{"formula": "MgB7", "sg": "#12", "case": "Sn-on-Mg substitution (Sn_Mg) (12-fold site), 1 out of 8", "xc": "LDA", "remark": "doubtful: it includes the strain energy of another functional's geometry", "substitution energy [eV]": 5.22}
{"formula": "NaBeP", "sg": "#187", "xc": "LDA", "mean high-frequency relative permittivity": 7.176, "static refractive index n(0) averaged over directions": 2.679}
{"formula": "BaAg2GaSn", "sg": "#129", "case": "(100) surface plane, 11.8 Å thick film", "xc": "HSE06", "computed VBM–CBM gap [eV]": 0.00}
{"formula": "La4RuAu", "sg": "#15", "case": "(100) surface plane, 8.3 Å thick film", "xc": "r2SCAN", "surface energy σ [J/m²]": 0.85}